- trigonal Zn6Te5S (P31m): LDA electron band mass 0.09 m0
- trigonal AgYSe2 (P-3m1): PBEsol electron band mass 0.42 m0
- orthorhombic Sc5As3Se3 (Pmm2): r2SCAN electron band mass 1.39 m0
- trigonal ZnSnSSe (P3m1), nanosheet, 3L: GLLB-SC (remark: doubtful: the cells may differ in a second way, such as a distortion that only some of them made, so their differences needn't come from the stated change) electron band mass 0.49 m0
- rhombohedral VCu3STe3 (R3m): LDA (remark: doubtful) electron band mass 1.41 m0
- monoclinic BeHgCd3STe4 (Pm): PBEsol (remark: doubtful: the gap is so narrow that the bands may be inverted) electron band mass 0.05 m0
- monoclinic AlGaSe3 (C2/m), nanosheet, 2L: rev-vdW-DF2 electron band mass 0.20 m0
- monoclinic Cs5H4Br (C2/m): r2SCAN (remark: doubtful) electron band mass 1.21 m0
- LiCu2TaSe3S (Cm): PBEsol electron band mass 0.96 m0
- orthorhombic PdCs2S2 (Immm): HSE06 (remark: doubtful) electron band mass 1.30 m0
- orthorhombic BaSeS (Cmcm): rev-vdW-DF2 electron band mass 0.81 m0
- orthorhombic Cd4S2SeTe (Amm2): PBEsol (remark: doubtful: the gap is so narrow that the bands may be inverted) electron band mass 0.06 m0
- cubic VCsN2 (Fd-3m): PBEsol electron band mass 0.21 m0
- monoclinic Pb2SrO2Cl2 (C2/m): r2SCAN+rVV10 electron band mass 0.57 m0
- trigonal AgLaSeSO8 (P3m1): PBEsol electron band mass 0.62 m0
- triclinic Be2GeSiAs2P2 (P1): r2SCAN electron band mass 0.31 m0
- Sn4GeTe5 (I4): PBEsol (remark: doubtful: the gap is so narrow that the bands may be inverted) electron band mass 0.12 m0
- rhombohedral MgCaSbI (R-3m): LDA electron band mass 0.37 m0
- tetragonal ZrAg2CuLiSe4 (P-42m): r2SCAN electron band mass 0.30 m0
- monoclinic Sc2YLaO8 (Cm): PBEsol electron band mass 1.61 m0
- orthorhombic Sr2Li2AsP (Pmc21): mTASK electron band mass 0.53 m0
- CdZn3SeS2Te (Imm2): PBEsol electron band mass 0.11 m0
- monoclinic Tl2LaAcTe2Se2 (P2/m): r2SCAN electron band mass 0.94 m0
- PbBiSbO6 (P312): SCAN electron band mass 0.45 m0
- monoclinic BiPbO2F (P21/m): PBEsol electron band mass 0.54 m0
- orthorhombic Lu2CsBr7 (Cmmm): LAK electron band mass 0.86 m0
- tetragonal SnCs2Cl2At2 (I4/mmm): TM electron band mass 0.30 m0
- triclinic Ti5SiO12 (P1): PBEsol electron band mass 1.71 m0
- orthorhombic ordered SrSe0.25Te0.75 (Cmmm): HSEsol (remark: doubtful) electron band mass 0.35 m0
- tetragonal GaIn4P4As (I-4m2): vdW-DF2 electron band mass 0.03 m0
- Ca2ZrPbO6 (R3): HSE06 electron band mass 0.66 m0
- orthorhombic HfAg2BaSe4 (I222): PBEsol (remark: doubtful) electron band mass 0.60 m0